Calculated properties

Within PBEsol, the (10-10) surface of HfTiC2 (space group R-3m) (3.6 Å film) is found to have an electron affinity of 3.47 eV.
A neutral Te vacancy in a sheet of GaTe (36-atom cell) was studied in r2SCAN (remark: doubtful), where its electron affinity equals 4.63 eV.
Within PBE+D3, a two-dimensional (2D) nanosheet of SiS2 (space group P2_1/c, #14) (thickness 1 layer) is found to have an electron affinity of 3.07 eV.
The (100) surface plane of CdHgS2 (space group Pca2_1, #29) (film thickness 10.8 Å) was studied in PBE, where its electron affinity equals 4.63 eV.
When TiO2 (phase not stated) is measured, the electron affinity is 4.8 eV (single crystal, (110) face, derived from measured work function minus bulk Fermi level depth, UPS and conductivity). The (110) surface plane of bronze-phase TiO2 (film thickness 10.7 Å) was studied in HSEsol, where its electron affinity equals 4.15 eV.
Titanium at the antimony position (Ti_Sb) (6-fold site) in a sheet of Bi2Sb2S3Te3 (1 of 4 replaced) was studied in PBE (remark: doubtful), where its electron affinity equals 4.86 eV.
Within HSE06@PBE, a sheet of HgGeBrCl5 (remark: doubtful) is found to have an electron affinity of 4.63 eV.
Within PBEsol, the (11-20) surface plane of TlBiSe2 (space group R-3m, #166) (film thickness 4.3 Å) is found to have an electron affinity of 3.38 eV.